{"formula": "Na3LiBe4Sb4", "sg": "I4mm, #107", "xc": "PET-OMAD-S (machine-learned potential)", "bulk modulus K [GPa]": 30}
{"formula": "Ti2NbPd", "sg": "P4/mmm", "case": "neutral Nb-on-Ti antisite, 32-atom cell, from the pure elements", "xc": "r2SCAN", "E_f [eV]": 0.3}
{"formula": "PdAg2", "sg": "Pnma", "case": "(001) surface, 9.1 Å film", "xc": "r2SCAN", "surface formation energy [J/m^2]": 1.2}
{"formula": "Ga2AlAs3(10-10) surface", "sg": "P31m, #157", "case": "12.0 Å film", "xc": "GAM", "remark": "doubtful: it includes the strain energy of another functional's geometry", "surface formation energy [J/m^2]": 0.5}
{"formula": "IrNiSi(110) surface", "sg": "F-43m, #216", "case": "3.8 Å film", "xc": "BLYP", "remark": "doubtful: it includes the strain energy of another functional's geometry", "surface formation energy [J/m^2]": 1.5}
{"formula": "HfNiGe", "sg": "F-43m, #216", "case": "neutral Ni vacancy defect (VNi), 24-atom cell", "xc": "DD-r2SCANH", "theoretical widest gap in the density of states around EF [eV]": 0.374, "theoretical gap between the highest occupied and lowest unoccupied levels [eV]": 0.374}
{"formula": "Nb3WAl2C2", "sg": "P3m1, #156", "case": "Si substitutional on C (SiC) (next to 6 Nb), 1 in 8", "xc": "r2SCAN+SOC", "D(E) averaged from about 0.4 eV below to about 0.4 eV above EF [states/eV per atom]": 0.374}
{"formula": "V2RhGa(100) surface", "sg": "I4/mmm, #139", "case": "6.2 Å film", "xc": "r2SCAN", "D(E) averaged from about 0.2 eV below to about 0.2 eV above EF [states/eV per atom]": 0.959}